low-density amorphous InGaZnO$_4$ (5.24 g/cm³), O atom (neighbours Zn at 1.88 Å (which has 4 O), Zn at 2.01 Å (4 O), Zn at 2.09 Å (4 O), In at 2.20 Å (5 O)), defect-free, melt-quenched sample 3, broadened by 1 eV, energy scale aligned to the experimental peak of ZnO by r2SCAN with half a core hole (remark: such values missed their lab check; a learned potential made the glass) -> O K-edge onset energy (σ = 0.25 Mb) 531.67 eV, O K-edge XAS centroid (528–548 eV) 538.66 eV, O K-edge XAS peak position (1st of 2 peaks) 536.3 eV, position of the 2nd of 2 oxygen K-edge absorption peaks 540.4 eV